First-principles data

Ac2NpN2Te2 in C2/m; r2SCAN+rVV10; elastic constant (C44): 35.5 GPa; elastic constant (C55): 34.6 GPa; elastic constant (C66): 33.4 GPa; elastic constant (C15): -6.3 GPa; elastic constant (C25): 1.8 GPa; elastic constant (C35): -5.4 GPa